Computed values

We ran r2SCAN on CdZnO₂ (P3m1, no. 156) (-1% (0001) biaxial strain) and found that its E(ε) − E(0) is 1.253 meV/atom and its average in-plane stress (σxx + σyy)/2 (tensile > 0) is -1.475 GPa. When ZrTiPb₂ (Pmma, no. 51) (uniaxial strain ε = +3% along [100]) is calculated with PET-OMat-S (machine-learned potential), the E(ε) − E(0) is 1.728 meV/atom and the uniaxial normal stress (compression negative) is 0.761 GPa. We ran PET-MAD-S 1.6 (machine-learned potential) on Sn₂Pb₃Si₃ (R3m, no. 160) (-2% (0001) biaxial strain) and found that its E(ε) − E(0) is 7.037 meV/atom and its average in-plane stress (σxx + σyy)/2 (tensile > 0) is -1.855 GPa. We ran PET-OMAD-S (machine-learned potential) on B2 LaZn (biaxially strained by -3% in the (111) plane, cell otherwise fixed) and found that its E(ε) − E(0) is 18.37 meV/atom and its average in-plane stress (σxx + σyy)/2 (tensile > 0) is -4.247 GPa. We ran PBEsol on SiTi (Fm-3m) (-1% biaxial strain in the (001) plane) (remark: doubtful: it includes the strain energy of another functional's geometry) and found that its E(ε) − E(0) is -3.813 meV/atom. We ran PBEsol on Mg3Zn3Al4N8 (C2) (-3% uniaxial strain along [010]) and found that its E(ε) − E(0) is 6.143 meV/atom and its uniaxial normal stress (compression negative) is -5.864 GPa. We ran PET-OMat-S (machine-learned potential) on B2 NiMn (+2% (001) biaxial strain) and found that its E(ε) − E(0) is 3.669 meV/atom and its average in-plane stress (σxx + σyy)/2 (tensile > 0) is 2.625 GPa. We ran GFN1-xTB (tight binding) on CoNi₂Si₆ (P3̄m1, no. 164) (uniaxial strain ∥ [0001]: +2.4%, transverse dimensions constant) and found that its E(ε) − E(0) is 4.367 meV/atom and its uniaxial normal stress (compression negative) is 3.394 GPa. We ran PBE on In₆AlBN₂P₆ (Imm2, no. 44) (uniaxial strain ε = +0.75% along [010]) and found that its E(ε) − E(0) is 0.385 meV/atom and its uniaxial normal stress (compression negative) is 0.801 GPa. We ran SCAN on ZnHgSSe (Pmm2, no. 25) (+3% (001) biaxial strain) and found that its E(ε) − E(0) is 9.059 meV/atom and its average in-plane stress (σxx + σyy)/2 (tensile > 0) is 1.897 GPa. We ran PBE on CaCd2As2 (P-3m1) (-1.5% biaxial strain in the (0001) plane) and found that its E(ε) − E(0) is 4.508 meV/atom and its average in-plane stress (σxx + σyy)/2 (tensile > 0) is -1.828 GPa. We ran PBE on AgCrSeTe (R3m) (+1.5% biaxial strain in the (0001) plane) (remark: doubtful: it includes the strain energy of another functional's geometry) and found that its E(ε) − E(0) is -4.813 meV/atom.